First-principles data

Crystal, Symmetry, Case, Method, Remark, Result
TaWS3Te, "P3m1, trigonal", -, r2SCAN+rVV10, -, DOS within ~0.2 eV of E_F 0.427 states/eV per atom
TaIrCoAl, "P4mm, tetragonal", -, PBEsol, -, DOS within ~0.2 eV of E_F 0.600 states/eV per atom; average band velocity magnitude at E_F 4.602 10⁵ m/s; G_VRH 116.7 GPa; polycrystalline Young's modulus (Hill) 301.6 GPa; elastic stiffness constant C11 401.5 GPa; elastic stiffness constant C12 147.2 GPa
TaNbRu2, "P4/mmm, tetragonal", -, LDA, -, DOS within ~0.2 eV of E_F 0.828 states/eV per atom; average band velocity magnitude at E_F 4.236 10⁵ m/s
Zn2Al, Cmmm, on the lattice of Ag2Al, r2SCAN+D3(BJ)-ATM, -, DOS within ~0.2 eV of E_F 0.314 states/eV per atom
LaNiGe2Si, I4mm, -, r2SCAN, -, "DOS within ~0.2 eV of E_F 0.231 states/eV per atom; Drude ħω_p (rms average over x, y and z) 4.676 eV; Drude plasma frequency for light polarized in the basal plane 5.403 eV; c-axis Drude plasma frequency 2.686 eV; direction-averaged resistivity scaling figure of merit (ρ_0λ) 19.75 10⁻¹⁶ Ω m²; ρλ perpendicular to the c-axis 15.32 10⁻¹⁶ Ω m²"
In4AlPSb4, R3m, -, HSE06, -, DOS within ~0.2 eV of E_F 0.026 states/eV per atom
Ti2Ru3PtAl2, "I-4m2, tetragonal", -, r2SCAN+SOC, -, DOS within ~0.2 eV of E_F 0.062 states/eV per atom
Mo2O3, "R-3c, rhombohedral", +1.5% uniaxial deformation along [11-20], PBEsol, -, DOS within ~0.2 eV of E_F 0.161 states/eV per atom; strain energy per atom 2.215 meV per atom; applied uniaxial stress (σ > 0 for tension) 4.550 GPa
MgIrZn, Amm2, -, PBEsol, -, "DOS within ~0.2 eV of E_F 0.252 states/eV per atom; G_VRH 65.60 GPa; polycrystalline Young's modulus (Hill) 170.6 GPa; Drude ħω_p (rms average over x, y and z) 4.880 eV; direction-averaged resistivity scaling figure of merit (ρ_0λ) 15.46 10⁻¹⁶ Ω m²; Poisson's ratio (Hill) 0.300"
NbAuLi, "Cmme, orthorhombic", under 12 GPa, HISS, -, DOS within ~0.2 eV of E_F 0.348 states/eV per atom
SrNiSi, "P4/nmm, tetragonal", -, r2SCAN+rVV10, -, DOS within ~0.2 eV of E_F 0.568 states/eV per atom
MgLaMn2Al, I-4m2, -, HSEsol, doubtful: it relaxed to a cell whose proportions differ from the given one's by over 8%, DOS within ~0.2 eV of E_F 0.501 states/eV per atom; spin polarisation of the electronic states near the Fermi level 19.88 %; maximum site-projected spin moment 4.509 Bohr magnetons
BaMgPd2Zn2, P-3m1, -, AM05, -, DOS within ~0.2 eV of E_F 0.423 states/eV per atom
Y2Ir2Cu, Immm, -, PBEsol, -, DOS within ~0.2 eV of E_F 0.609 states/eV per atom
Pt3In, "P6_3/mmc, hexagonal", -, PBEsol, -, DOS within ~0.2 eV of E_F 0.824 states/eV per atom
In4NAs3, "P3m1, trigonal", in the In4NP3 lattice, HSEsol, -, DOS within ~0.2 eV of E_F 0.045 states/eV per atom
PtAl4, "I4/mmm, tetragonal", -, LDA, -, DOS within ~0.2 eV of E_F 0.340 states/eV per atom
TaIr2Cu, P4/mmm, -, HSE06, -, DOS within ~0.2 eV of E_F 0.137 states/eV per atom
Ca2AgAu, Fm-3m, -, r2SCAN, -, DOS within ~0.2 eV of E_F 0.691 states/eV per atom; average band velocity magnitude at E_F 6.509 10⁵ m/s; G_VRH 19.52 GPa; polycrystalline Young's modulus (Hill) 51.59 GPa; elastic stiffness constant C11 70.03 GPa; elastic stiffness constant C12 37.14 GPa
MgScIrRh, "F-43m, cubic", -, r2SCAN, -, "DOS within ~0.2 eV of E_F 0.392 states/eV per atom; average band velocity magnitude at E_F 8.135 10⁵ m/s; Drude ħω_p (rms average over x, y and z) 6.663 eV; direction-averaged resistivity scaling figure of merit (ρ_0λ) 9.164 10⁻¹⁶ Ω m²"
V3Pd2, "I4/mmm, tetragonal", -, rev-vdW-DF2, -, DOS within ~0.2 eV of E_F 0.901 states/eV per atom
Mg3Cu2In, P4/mmm, on the lattice of Mg3Pd2In, rVV10, -, DOS within ~0.2 eV of E_F 0.324 states/eV per atom
Ta2VSiC4, "P3m1, trigonal", -, HSE06, -, DOS within ~0.2 eV of E_F 0.389 states/eV per atom; G_VRH 81.60 GPa; polycrystalline Young's modulus (Hill) 218.0 GPa; elastic stiffness constant C11 357.4 GPa; elastic stiffness constant C12 137.2 GPa; elastic stiffness constant C13 160.7 GPa
D019 Ti3In, -, -, r2SCAN, -, DOS within ~0.2 eV of E_F 0.833 states/eV per atom